DFT results

Ti2Co3Cu3 (space group Fmmm, #69) by DFT (PBEsol) → mean atomic volume 12 Å³ per atom